Formula & Theory & Remark & Energy of the proposed path's top above the adsorbed reactant [eV] \\
\hline
splitting of Mo(PF2)(PF3)3* into co-products Mo(PF2)(PF3)2* and PF3* on the (110) face of molybdenum & RPBE//rev-vdW-DF2 & no saddle, as the path falls straight to the products & 0.00 \\